At the DFT-r2SCAN level, Cu₂₃Ag₁₇ (P1) shows a shear modulus of 26 GPa and a Young's modulus of 73 GPa.
At the DFT-r2SCAN level, PbTi2O6 (C2/m) shows a net magnetic moment of 0.00 μB/atom.
According to r2SCAN+rVV10, NaAg₃TiTe₄ (P4̄3m) has a bulk modulus of 32 GPa.
According to DFT-r2SCAN, MgMnTi2O6 (R3) has a density of 4.30 g/cm³, an energy above competing phases of 3 meV/atom and a cohesive energy of 6.16 eV/atom.
At the DFT-r2SCAN level, TiO(SO₄) (titanium oxide sulfate) (P2₁2₁2₁) shows a net magnetic moment of 0.00 μB/atom.
According to r2SCAN, of the electrons alone, at long wavelengths, PrVO4 (I41/amd) has a birefringence of 0.204 and a refractive index of 1.971.
According to DFT-r2SCAN, the (011) surface of Ir3Si5 (P21/c) has a surface energy of 1.84 J/m2.
At the DFT-PBEsol level, Zr6AlTe2 (P-62m) shows a shear modulus of 45 GPa and a Young's modulus of 119 GPa.
According to DFT-r2SCAN, the (202̄1) surface of Li₄MgHg (P3̄m1) has a work function of 2.95 eV.
According to the study of a defect (r2SCAN+rVV10, along one configuration coordinate), a C substitutional on N in PNF₂ (Cmc2₁) has a width of the defect's emission band at half its height, at 300 K of 0.82 eV and a defect's Huang-Rhys factor of 12.1.
At the HSE06+D3 level, Cu2CdSiSe3S (Cm) shows a formation energy of -0.52 eV/atom.
According to DFT-r2SCAN, ZnGaAsS (Pmn2₁) has a calculated band gap of 1.47 eV.
At the DFT-r2SCAN level, the (213̄0) surface of Ti₂Ga (P6₃/mmc) shows a work function of 4.04 eV.
At the DFT-r2SCAN level, YPtSn (P6̄2m) shows a net magnetic moment of 0.00 μB/atom.
According to an estimate of Ce³⁺'s light (r2SCAN+U ΔSCF and a learned potential's force constants), hexacelsian (barium aluminum silicate) (P3̄) has an estimated Stokes shift of Ce³⁺ of 0.16 eV and an estimated width of each of Ce³⁺'s two emission bands at 300 K of 160 meV.
According to DFT-PBEsol, F at an interstitial site in InZr₄N₃ (P6₃/mmc) has a binding energy of one added F atom of 2.21 eV, a volume that one added F atom takes up of 7.6 Å³ and a change of the cell's net moment with one F atom added of 0.00 μB.
At the DFT-r2SCAN level, Ba₃Ga₂O₆ (Ccce) shows a volume of 16.1 Å³/atom.
At the DFT-r2SCAN level, η-Ti₃Zn₃O shows a density of 6.38 g/cm³, an energy above competing phases of -14 meV/atom, a cohesive energy of 4.08 eV/atom and a states at Fermi level of 0.63 per eV per atom.
According to DFT-r2SCAN, NaLaPb₂ (P4/mmm) has a density of 8.06 g/cm³, an energy above competing phases of -12 meV/atom, a cohesive energy of 3.22 eV/atom and a states at Fermi level of 0.39 per eV per atom.
At the DFT-r2SCAN level, Bi₂PdO₄ (P4/ncc) shows an energy of the cheapest swap of two unlike atoms of 2.14 eV.
According to r2SCAN+rVV10, the (101̄4) surface of SnGe₃Te₄ (R3m) has a surface energy of 0.35 J/m2.
At the DFT-r2SCAN level, a neutral Al monovacancy in Gd₂PdAl₃ (P6₃/mmc) (Al-rich) shows a formation energy of 2.29 eV.
At the DFT-r2SCAN level, Fe₁₄CoGa (Cmmm) shows a formation energy of -0.06 eV/atom.
According to a learned potential (on structures that it relaxed and DFT didn't), MgSb2O6 (P42/mnm) (ion: O, by: vacancy, directions: 3) has a migration barrier for O by vacancies in all three directions, by a learned potential of 1.63 eV.
According to DFT-r2SCAN, the (213̄0) surface of InN (indium mononitride) has a surface energy of 1.53 J/m2.
At the DFT-r2SCAN level, interstitial F in Hf2GeN (P63/mmc) shows a binding energy of one added F atom of 2.21 eV, a volume that one added F atom takes up of 9.5 Å³ and a change of the cell's net moment with one F atom added of 0.00 μB.
According to DFT-HSE06, MgRuO4 (P2/c) has a calculated band gap of 1.40 eV.
According to DFT-r2SCAN, the (202̄1) surface of hcp yttrium has a surface energy of 1.03 J/m2.
According to DFT-r2SCAN, Mn₃Ge₂ (R3̄m) has a density of 6.81 g/cm³, an energy above competing phases of 64 meV/atom, a cohesive energy of 3.61 eV/atom and a states at Fermi level of 0.41 per eV per atom.
Experimentally, CuSe3Br (phase not stated) has an optical gap of 2.0 eV (single crystal, 298 K, approximate value, spectral reflectance). At the r2SCAN+rVV10 level, CuSe₃Br (Pmna) shows a calculated band gap of 1.08 eV.
According to DFT-r2SCAN, Ta₁₆GaC₈As₇ (P6̄m2) has a shear modulus of 137 GPa and a Young's modulus of 343 GPa.
At the DFT-r2SCAN level, the (112̄) surface of CaGaF₅ (C2/c) shows an adsorption energy of CO by the try's functional of -0.301 eV and a length of the adsorbed CO's bond of 1.122 Å.